Simulation summary

Formula & Symmetry & Case & Method & Result \\
\hline
ordered InAs$_{0.875}$Sb$_{0.125}$ & P-4m2 & - & DFT-r2SCAN & lowest optical phonon frequency at Γ (imaginary shown as negative) 47.08 cm⁻¹; isotropic average of the lattice thermal conductivity tensor at 300 K 15.58 W m-1 K-1; lattice thermal conductivity perpendicular to the c axis at 300 K 15.51 W m-1 K-1; c-axis phonon thermal conductivity κ$_{ph}$ at T = 300 K 15.72 W m-1 K-1; isotropic average of the lattice thermal conductivity tensor at 300 K in the absence of isotopic disorder 15.61 W m-1 K-1 \\
RbScTe$_2$ & R-3m & +1% uniaxial strain along [1-100] & DFT-r2SCAN & lowest optical phonon frequency at Γ (imaginary shown as negative) 67.26 cm⁻¹; mean high-frequency relative permittivity 6.858; zero-frequency electronic refractive index (directional average) 2.619 \\
MgTiCu$_4$In$_2$ & P4/mmm & - & HSEsol & lowest optical phonon frequency at Γ (imaginary shown as negative) 55.48 cm⁻¹ \\
Pb$_3$CdSe$_3$Te & R3m & - & DFT-PBEsol & lowest optical phonon frequency at Γ (imaginary shown as negative) 40.56 cm⁻¹ \\
ordered CdSe$_{0.6}$Te$_{0.4}$ & Immm & - & PET-OMat-S (machine-learned potential) & lowest optical phonon frequency at Γ (imaginary shown as negative) -44.61 cm⁻¹ \\
AlAs3BIn & P3m1 & - & DFT-PBEsol & lowest optical phonon frequency at Γ (imaginary shown as negative) 43.37 cm⁻¹ \\
MoGe$_2$ & P6$_2$22 & - & DFT-HSE06 & lowest optical phonon frequency at Γ (imaginary shown as negative) 130.1 cm⁻¹ \\
ordered AlAs$_{0.5}$Sb$_{0.5}$ & P-4m2 & +2.4% biaxial strain in the (001) plane & DFT-r2SCAN & lowest optical phonon frequency at Γ (imaginary shown as negative) 88.92 cm⁻¹; isotropic average of the lattice thermal conductivity tensor at 300 K 50.66 W m-1 K-1; lattice thermal conductivity perpendicular to the c axis at 300 K 54.54 W m-1 K-1; c-axis phonon thermal conductivity κ$_{ph}$ at T = 300 K 42.90 W m-1 K-1; isotropic average of the lattice thermal conductivity tensor at 300 K in the absence of isotopic disorder 52.46 W m-1 K-1 \\